LDA gives SiTi [I-4m2] a calculated band gap of 0.0 eV. Experiment gives SiTi (Pnma) a band gap of 0 eV (metallic, no gap).
LDA predicts that Sn₂TiS₂Se₄ [P3m1] (-2% uniaxial strain along [11-20]) has a calculated band gap of 0.0 eV.
GW (G₀W₀@PBEsol) gives AlBNP [P3m1] (-2% biaxial strain in the (0001) plane) a calculated band gap of 1.7 eV.
GW (G₀W₀@PBE) predicts that FeTeSe [Pmn2₁] (+2% biaxial strain in the (001) plane) has a calculated band gap of 0.5 eV.
HSE06 gives GaBAs₂ [R3m] (+2% biaxial strain in the (10-10) plane) (remark: doubtful: the step to a band edge, which was taken from another method's bands, may not hold here) a calculated band gap of 0.6 eV.
PBEsol predicts that PdRuMn₆ [P6̄m2] has a calculated band gap of 0.0 eV.
PBEsol predicts that VAlSi₂S₂ [P4mm] has a calculated band gap of 0.0 eV.
PBE0@PBE gives Hf₂SnBaO₆ [Amm2] (+1.5% uniaxial strain along [100]) a calculated band gap of 5.2 eV.
PBEsol predicts that ordered Sn₀.₅Ge₀.₅O₂ [P2₁2₁2] has a calculated band gap of 1.0 eV.
PBEsol predicts that Zn₃HgCd₂Se₆ [P3m1] (remark: doubtful: the gap is so narrow that the bands may be crossed or inverted) has a calculated band gap of 0.1 eV.
HSE06 gives Pb₅SSeTe₃ [I4mm] (-0.8% uniaxial strain along [001]) a calculated band gap of 0.9 eV.
HSEsol predicts that Al₂GaInN₄ [P3m1] has a calculated band gap of 2.3 eV.
GW (G₀W₀@PBE) predicts that ordered Hf₀.₅Zr₀.₅O₂ [P4̄m2] has a calculated band gap of 5.9 eV.
WC gives RhCu2Al [P4/mmm] a calculated band gap of 0.0 eV.
PBE gives TaSi₄C₅ [P3m1] a calculated band gap of 0.0 eV.
HSE06@PBE gives ordered Ge₁.₅Si₁.₅N₄ [R3̄m] (+1.5% biaxial strain in the (0001) plane, other dimensions held) a calculated band gap of 2.7 eV.